{"compound": "Ba7Sr6Hg(O2)14", "space_group": "P-1", "method": "r²SCAN", "electronic permittivity by r2SCAN": 3.42}
{"compound": "Cs2Ba4NiZn4Si29", "space_group": "I-4", "method": "r²SCAN", "shear modulus [GPa]": 52, "Young's modulus [GPa]": 127}